DFT results

* hydroxylated HfO2 (monoclinic) (-111), 2.3 terminal + 2.3 bridging OH/nm^2, reaction O-H* + Hf(MeCp)2Me(OMe) → O-Hf(MeCp)2(OMe)* + CH4 (first ligand exchange), cell cross-section 1.31 nm² parallel to the surface: transition-state theory on ωB97M-V//r²SCAN+rVV10 (remark: r2SCAN+rVV10 missed its lab check on barriers; a higher saddle may lie on the way; other bonds change too) log₁₀ of the first-order rate constant for reaction from the adsorbed state, in s⁻¹, at 100 °C 5.1, log₁₀ of the first-order rate constant for reaction from the adsorbed state, in s⁻¹, at 200 °C 6.9, log₁₀ of the first-order rate constant for reaction from the adsorbed state, in s⁻¹, at 300 °C 8.0, log₁₀ of the first-order rate constant for reaction from the adsorbed state, in s⁻¹, at 400 °C 8.8
* H-terminated Si(111) with one H per top-layer Si atom, etch step (*Si)SiH2(OH) + HF(g) + H2O(g) → *SiH + H2O(g) + SiH2F(OH)(g) (HF breaking the last Si-Si back bond, with H2O as the proton's relay), simulation cell with a 1.15 nm² cross-section parallel to the surface: transition-state theory on RPBE//r²SCAN+rVV10 (remark: r2SCAN+rVV10 missed its lab check on barriers) log10 of the first-order rate constant in s⁻¹ for reaction of the adsorbed reactant at 25 °C -13.1, log10 of the first-order rate constant in s⁻¹ for reaction of the adsorbed reactant at 250 °C -2.9, log10 of the first-order rate constant in s⁻¹ for reaction of the adsorbed reactant at 600 °C 2.4